Simulation summary

crystal	symmetry	case	method	remark	result
BaSrAgBi	#216	-2% biaxial strain in the (111) plane	HSE06	doubtful: the gap is so narrow that the bands may be crossed or inverted	calculated band gap 0.04 eV
Cu3Al5	#47	-	PBEsol	-	volume 14.0 Å³/atom
ZrV2C2	R-3m	-	PBEsol	-	formation energy -0.57 eV/atom
CsCuF6	#148	+1.5% biaxial strain in the (10-10) plane, other dimensions held	PBEsol	doubtful	mean electron effective mass 2.89 m_e
RaP2O6	#162	-	PET-MAD-S 1.6 (machine-learned potential)	-	shear modulus (Hill average) 67.68 GPa; Young's modulus (Hill average) 172.9 GPa; elastic constant C11 305.6 GPa; elastic constant C12 93.54 GPa; elastic constant C13 57.04 GPa; elastic constant C33 185.0 GPa
Fe5CoNi2	#139	-1% biaxial strain in the (001) plane	MACE-MPA-0 (machine-learned potential)	-	energy relative to the unstrained cell 1.286 meV/atom; mean in-plane stress, positive in tension -1.859 GPa
CoPt3Ni4	#123	-	SevenNet-l3i5 (machine-learned potential)	-	elastic constant C44 117.5 GPa; Poisson's ratio (Hill average) 0.345; longitudinal speed of sound in a polycrystal 4.713 km/s; transverse speed of sound in a polycrystal 2.294 km/s; elastic Debye temperature 328.5 K
CdZr3S	#63	-	r2SCAN+D3(BJ)-ATM	-	formation energy -0.85 eV/atom
MgCd3Zn2Se6	P3m1	-	r2SCAN	-	shear modulus (Hill average) 18.11 GPa; Young's modulus (Hill average) 48.90 GPa; elastic constant C11 77.70 GPa; elastic constant C12 42.81 GPa; elastic constant C13 37.95 GPa
Ti3VC2P2	#164	+3.6% uniaxial strain along [0001], other dimensions held	r2SCAN-L	-	density of states within about 0.4 eV of the Fermi level 0.483 states/eV per atom
Rh4AuMg3	#141	at 7.5 GPa	r2SCAN	-	change in volume -4.414 %
Ru2Ga2Ge	P-3m1	-	AM05	-	density of states within about 0.2 eV of the Fermi level 0.517 states/eV per atom
La4Ti3O12	#148	+1.6% biaxial strain in the (0001) plane	PBEsol	-	hole mass (harmonic mean over directions) 1.143 m_e; energy relative to the unstrained cell 6.138 meV/atom; mean in-plane stress, positive in tension 5.281 GPa
SnZrS2Se2	#12	-	rev-vdW-DF2	-	density of states within about 0.2 eV of the Fermi level 0.205 states/eV per atom
L12 TiPd3	-	+1.2% biaxial strain in the (111) plane	MEAM (force field)	-	lowest optical phonon at the zone centre (negative if imaginary) 126.5 cm⁻¹
Ru2Co11NiZn2	#139	-1% biaxial strain in the (001) plane	SOGGA11	-	calculated band gap 0.00 eV